r2SCAN+rVV10 predicts that GeSbTe (P3m1, #156) has a net magnetic moment of 0.00 μB per atom.
DFT-PBEsol predicts that the (40-47) surface of Cs6ZnTl6Sn6 (R-3) (remark: perhaps lowered by a distortion) has a surface energy of 0.16 J/m².
r2SCAN+rVV10 predicts that Cu2Mg5Cd3I18 (P321, #150) has a formation energy of -0.90 eV per atom.
DFT-r2SCAN predicts that Li6NbTe4I3 (R3, #146) has a volume of 32.6 Å³ per atom.